Calculated properties

formula; space group; theory; result
Ti9O2N4; P-3c1, trigonal; DFT (r2SCAN); "mean Bader basin volume (Ti) 11.3 Å³; mean Bader basin volume (O) 9.9 Å³; mean Bader basin volume (N) 11.3 Å³"
double perovskite Sr2GdNbO6; -; DFT (r2SCAN); "elastic constant (C44) 76.0 GPa; elastic constant (C55) 66.8 GPa; elastic constant (C66) 81.9 GPa; elastic constant (C15) -1.5 GPa; elastic constant (C25) 8.4 GPa; elastic constant (C35) -9.8 GPa"
Ca2RhPdN; P4/mmm, tetragonal; DFT (r2SCAN); "electrons per atom (filled shells, Rh 4d) 8.0; band centre from the Fermi level (filled shells, Rh 4d) -2.73 eV; electrons per atom (filled shells, Pd 4d) 9.7; band centre from the Fermi level (filled shells, Pd 4d) -2.15 eV; electrons per atom (filled shells, N 2p) 4.3; band centre from the Fermi level (filled shells, N 2p) -4.53 eV"
L12 Mg3In; Pm-3m; DFT (r2SCAN); "colour CIELAB (L*) 92; colour CIELAB (a*) 3; colour CIELAB (b*) -1; colour CIELAB (C*) 3"
Y4CI5; C2/m, monoclinic; r2SCAN+rVV10; "field gradient Vzz (C) -1.03 ×10²¹ V/m²; field gradient's asymmetry (C) 0.23"
ZrTiCu2Sn4; P4mm, tetragonal; DFT (r2SCAN); "absorption of a small sphere in water (400 to 700 nm) 11 μm²/μm³; absorption of a small sphere in water (700 to 1350 nm) 4.4 μm²/μm³"
AuGeSi; Amm2; DFT (r2SCAN); states at the Fermi level 0.16 per eV per atom
Rb2LiCrO4; Fddd, orthorhombic; r2SCAN+U shifted to the HSE06 gap; "refractive index at 589 nm (along a) 1.76; refractive index at 589 nm (along b) 1.75; refractive index at 589 nm (along c) 1.74"
Hf2Fe3Pt; P63/mmc, hexagonal; DFT (r2SCAN); "reflectance (450 nm) 57 %; reflectance (550 nm) 60 %; reflectance (633 nm) 58 %; reflectance (650 nm) 59 %"
AgC4O2Br2; P21/c, monoclinic; r2SCAN+rVV10 shifted to the HSE06 gap; "refractive index at long wavelengths 1.95; electronic permittivity 3.81; refractive index at 589 nm 2.01; birefringence at long wavelengths 0.157; birefringence at 589 nm 0.178; Abbe number 22"
Pd12InBi3; P4/mmm, tetragonal; DFT (r2SCAN); "absorption of a small sphere in water (400 to 700 nm) 13 μm²/μm³; absorption of a small sphere in water (700 to 1350 nm) 3.1 μm²/μm³"
Nb10Ga3Sn3; Fmm2, orthorhombic; DFT (r2SCAN); energy of formation -0.3 eV per atom